Calculated properties

At the rev-vdW-DF2 level, BiMe3 adsorbed on bare Cu(111) (non-dissociative adsorption, θ = 1.14 nm⁻²) shows a shortest bond from adsorbate Bi to surface Cu of 2.87 Å.